r2SCAN gives SrCdF4 (I41/a) an average Sr Bader charge of 1.72 e, an average Cd Bader charge of 1.53 e and an average F Bader charge of -0.81 e.
r2SCAN predicts that Ca2Mg2As2O (#139) has an in-plane electron effective mass m*_ab of 0.18 mₑ and an electron effective mass along c of 1.6 mₑ.
r2SCAN predicts that Sr2Zn3AlSi4 (#115) has a formation energy per atom of -0.31 eV per atom.
r2SCAN predicts that AgVO3 (#63) has a density of states effective mass for electrons of 1.6 mₑ, an effective conduction band density of states (300 K) of 5.1e+19 cm⁻³, a gap to the next-higher conduction band of 0.58 eV, an effective mass (holes) of 1.9 mₑ, a hole density-of-states effective mass of 4.4 mₑ and a valence-band effective DOS at 300 K of 2.3e+20 cm⁻³.
r2SCAN gives RhPd8Ag2 (C2/m) a plasma frequency of 4.70 eV, a Fermi-surface rms average of v_F of 3.67 ×10⁵ m/s, a resistivity–mean free path product (ρλ) of 11.9 ×10⁻¹⁶ Ω m², a minimum plasma energy ħω_p of 4.54 eV, a highest plasma frequency ω_p in any direction of 4.85 eV and a product of bulk resistivity and mean free path (ρ_0λ) along the optimal axis of 10.8 ×10⁻¹⁶ Ω m².
r²SCAN+rVV10 gives PbScInCl6 (#149) an in-plane electron effective mass m*_ab of 14 mₑ and an electron effective mass along c of 3.0 mₑ.
r2SCAN gives Mg5AgAu4 (P4/mmm) a 11 component of the elastic stiffness tensor in Voigt notation of 109 GPa, a 12 component of the elastic stiffness tensor in Voigt notation of 77.5 GPa, a 13 component of the elastic stiffness tensor in Voigt notation of 77.3 GPa, a 33 component of the elastic stiffness tensor in Voigt notation of 105 GPa, a 44 component of the elastic stiffness tensor in Voigt notation of 56.6 GPa and a 66 component of the elastic stiffness tensor in Voigt notation of 56.8 GPa.
r2SCAN predicts that FeIr5 (Amm2) has a J_s of 0.43 T and a spin polarization at E_F of 10 %.
HSE06 predicts that NaTl5Br6 (C2/m) has a calculated band-gap energy of 3.05 eV.
r²SCAN+rVV10 predicts that KSrYCl6 (#163) has a 3p-projected electron count per K site in the occupied bands of 6.0, a potassium 3p band centre (filled states only, valence band top at zero) of -10.83 eV, a 4d-projected electron count per Y site in the occupied bands of 1.6, a 3p-projected electron count per Cl site in the occupied bands of 5.6 and a chlorine 3p band centre (filled states only, valence band top at zero) of -0.96 eV.
r2SCAN gives Co2Ni9Ir (#123) a N(E_F) including spin-orbit coupling of 1.14 per eV per atom and a cohesive energy per atom with spin-orbit coupling (SOC) of 4.71 eV per atom.
r²SCAN+U gives V4O5F7 (P1) an average Bader volume of V of 6.8 Å^3, an average Bader volume of O of 14.6 Å^3 and an average Bader volume of F of 13.7 Å^3.